Sr2AlNbO6 in Fm-3m, at 600 K; r2SCAN; four-phonon share of heat-carrying phonon scattering in per cent: 26; percentage contribution of tunneling to thermal conductivity: 23
triclinic Ca2TiSnSi2O10 in P-1, no. 2, Al-for-Sn substitution (AlSn), at the allowed chemical potentials that minimize its formation energy; r²SCAN with HSE06 band edges; formation energy with the Fermi level at midgap: 0.71 eV
A-site-ordered spinel LiFeCr4O8; r²SCAN with spin–orbit coupling; Fe orbital magnetic moment (spin quantization axis along [1 −1 −1]): 0.024 μ_B; Fe orbital magnetic moment (spin quantization axis along [110]): 0.026 μ_B
BiScSe3 in R3m; r²SCAN+rVV10; r.m.s. amplitude of thermal vibration of Bi along the c-axis at T = 298 K: 0.127 Å; square root of the mean-square displacement (MSD) of Bi along an axis normal to c at 298 K: 0.094 Å; r.m.s. amplitude of thermal vibration of Sc along the c-axis at T = 298 K: 0.102 Å; square root of the mean-square displacement (MSD) of Sc along an axis normal to c at 298 K: 0.091 Å; r.m.s. amplitude of thermal vibration of Se along the c-axis at T = 298 K: 0.104 Å; square root of the mean-square displacement (MSD) of Se along an axis normal to c at 298 K: 0.094 Å
La2EuS4 in I-42d; r²SCAN+U; Curie temperature TC: 2.2 K; T_MFA: 3.7 K; Weiss constant θ: 3.7 K; bandwidth of spin-wave excitations: 0.54 meV; quadratic spin-wave dispersion coefficient: 0.83 meV Å²; exchange stiffness coefficient: 0.01 pJ/m
skutterudite IrP3, T/K = 600; r2SCAN; 50% quantile of the κL-weighted phonon frequency distribution for a 100 nm grain size: 94 cm⁻¹; 90% quantile of the κL-weighted phonon frequency distribution for a 100 nm grain size: 178 cm⁻¹
cubic La2Y2Au3 in I213, no. 199; r2SCAN; Vzz at the Au nucleus: 21.8 ×10²¹ V/m²; Au quadrupolar asymmetry parameter ηQ: 0.11; absolute value of eQV_zz/h at the gold nucleus: 288 MHz; maximum gold nuclear quadrupole resonance (NQR) frequency: 144 MHz
monoclinic GaAl2N3 in Cc, no. 9; r2SCAN (remark: signs depend on the cell's orientation); r51: 0.23 pm/V; r42: 0.22 pm/V; r53: -0.01 pm/V; r31: 0.00 pm/V
tetragonal Sr5Ge2Sb in I4/mcm, no. 140; r2SCAN; Sb 5p orbital occupancy per atom: 4.9; mean energy of the filled antimony 5p states measured from the valence band edge: -2.26 eV
triclinic CaCuIrO5 in P1, no. 1; r2SCAN; rms atomic displacement of calcium per Cartesian direction at 298 K: 0.094 Å; rms atomic displacement of copper per Cartesian direction at 298 K: 0.094 Å; rms atomic displacement of iridium per Cartesian direction at 298 K: 0.065 Å; rms atomic displacement of oxygen per Cartesian direction at 298 K: 0.095 Å
marcasite FeTe2; HSE06 with spin–orbit coupling; Seebeck coefficient Sa of the undoped material at 600 K: 408 uV/K; Seebeck coefficient Sa of the undoped material at 900 K: 224 uV/K; thermoelectric power of the undoped crystal parallel to the b axis at 600 K: 333 uV/K; thermoelectric power of the undoped crystal parallel to the b axis at 900 K: 280 uV/K; thermoelectric power of the undoped crystal parallel to the c axis at 600 K: 652 uV/K; thermoelectric power of the undoped crystal parallel to the c axis at 900 K: 482 uV/K
orthorhombic BaB2S3O13 in Pnma, no. 62; r2SCAN; vibrational entropy S_vib at T = 50 K: 27 J/(mol K)
monoclinic Rb2RuF8 in C2/m, no. 12; r2SCAN; depth of the opposite-spin VBM below the overall VBM: 0.17 eV; energy separation between the spin-up and spin-down conduction band minima: 0.00 eV
monoclinic Mg3Pd2Pt2 in C2/m, no. 12; r2SCAN; Vzz at the Pt nucleus: 4.90 ×10²¹ V/m²; Pt quadrupolar asymmetry parameter ηQ: 0.05
tetragonal FeNi14As in P4/mmm, no. 123; r²SCAN with spin–orbit coupling; mL(Fe) with spins along the c direction: 0.055 μ_B; Fe orbital moment for magnetization along the a axis: 0.054 μ_B
rhombohedral CdIn4P4S in R3m, no. 160, hole carriers; HSE06 with spin–orbit coupling; largest ratio of power factor to scattering time at 600 K: 14 ×10¹⁰ W/(m K² s); largest ratio of power factor to scattering time at 900 K: 28 ×10¹⁰ W/(m K² s)